First-principles data

At the DFT (PBEsol) level, MnN (I4/mmm) (-1% biaxial strain in the (001) plane) shows a theoretical band gap E_g of 0.00 eV.

At the r2SCAN meta-GGA level, rhombohedral Lu2AsSb (R-3m, rhombohedral) shows an electronic density of states near the Fermi level (within about 0.2 eV) of 0.116 states/eV per atom.

According to r2SCAN meta-GGA, hexagonal Ti4AlC2O (P-6m2, hexagonal) (cell parameters taken from Ti4GaC2O) has a ⟨d_NN⟩ of 2.201 Å and an average nearest-neighbor distance at the 12-coordinate Al site of 2.928 Å.

At the r2SCAN meta-GGA level, layered perovskite Ca3Ti2O7 (under 10 GPa) shows a volume per atom of 11.3 Å3/atom.